DFT results

crystal; case; functional; remark; core-level W 4f7/2 binding energy (from the Fermi level, calibrated to one measured line) [eV]; core-level W 4f7/2 binding-energy shift (relative to the substrate's own line) [eV]
clean W(110) surface; "surface W atom (bonded to 10 W, and to 2 C of the adsorbate; level with the adsorbate-free surface's top heavy atom) beside reacted W(CO)6 (split into C5O5W (on W) and CO (on W)), coverage 0.88 × 10¹⁴ cm⁻²"; PBEsol ΔSCF on r2SCAN+rVV10 geometries; "its lab check passed, but had no case like this; other products may be lower"; 31.05; -0.34